First-principles data

r2SCAN run on silicon-doped c-BN (F-43m) (Si on 1.56% of N sites, 1.3×10²¹ Si atoms per cm³), neutral dopants in a periodic supercell, lattice constants fixed at the undoped r2SCAN values, 3m site symmetry, without SOC (remark: not checked against measurements; another form is close in energy, and other methods may prefer it) finished: CBM weight on Si = 2.1 %, conduction band edge spin splitting (minority minus majority) = 0.022 eV